First-principles data

Compound	Space group	System	Theory	Remark	Result
orthorhombic V2HfO	Cmmm	-	GGA-PBEsol	-	lowest ω_opt(Γ) (< 0 if imaginary) 93.77 cm-1
orthorhombic WYO4	Cmmm	-	r²SCAN	-	lowest ω_opt(Γ) (< 0 if imaginary) 19.58 cm-1
orthorhombic Bi3Ba2	Immm	(001)-plane biaxial strain: +2%	GGA-PBEsol	-	lowest ω_opt(Γ) (< 0 if imaginary) 37.95 cm-1
trigonal ordered Sn0.25Si0.75	P-3m1	-	HSE	-	lowest ω_opt(Γ) (< 0 if imaginary) 51.92 cm-1
monoclinic RuNiPd8V2	C2/m	+2.4% strain along the [010] axis, no transverse cell relaxation	PET-OMat-S (machine-learned potential)	-	lowest ω_opt(Γ) (< 0 if imaginary) -73.97 cm-1
tetragonal ordered Sr5Mg0.5Cd0.5	I4/mmm	in the unit cell of Ca10MgCd	GGA-PBEsol	-	lowest ω_opt(Γ) (< 0 if imaginary) 43.23 cm-1
orthorhombic Ga5N2P3	Imm2	-	PET-OMAD-S (machine-learned potential)	-	lowest ω_opt(Γ) (< 0 if imaginary) 77.07 cm-1
orthorhombic GaCd2PN4	Pmn21	in the unit cell of Cd2InPN4	r²SCAN	-	lowest ω_opt(Γ) (< 0 if imaginary) 79.03 cm-1
hexagonal zirconium dialuminide (ZrAl2)	P6/mmm	uniaxially strained by -1.5% along [1-100]	r²SCAN	-	lowest ω_opt(Γ) (< 0 if imaginary) 152.2 cm-1
ZnN2F2	C2/m	-	PBEsol+D3	doubtful: the cell isn't fully relaxed	lowest ω_opt(Γ) (< 0 if imaginary) 70.82 cm-1
Al3P2As	Imm2	+1.6% biaxial strain in the (001) plane	GGA-PBEsol	-	lowest ω_opt(Γ) (< 0 if imaginary) 109.0 cm-1; lattice thermal conductivity at room temperature, averaged over x, y and z 39.68 W/m-K; average lattice thermal conductivity of the isotopically pure crystal at room temperature 39.68 W/m-K
tetragonal RbCl2	I4/mmm	in the unit cell of CsCl2	r2SCAN+D4	-	lowest ω_opt(Γ) (< 0 if imaginary) 23.65 cm-1; mean high-frequency relative permittivity 2.706; long-wavelength index of refraction (isotropic average) 1.645; birefringence (ne − no) 0.605
tetragonal CHN	I4mm	at 3 GPa	r2SCAN+D3(BJ)	-	lowest ω_opt(Γ) (< 0 if imaginary) 284.2 cm-1
trigonal Zr3Se4Te2	P-3m1	in the unit cell of Sn3Se4Te2	r2SCAN+rVV10	-	lowest ω_opt(Γ) (< 0 if imaginary) 18.78 cm-1
trigonal Sn3Ni2	P-3m1	-	HSE	-	lowest ω_opt(Γ) (< 0 if imaginary) 70.03 cm-1
PdSi2	Fm-3m	-	r²SCAN	-	lowest ω_opt(Γ) (< 0 if imaginary) 246.9 cm-1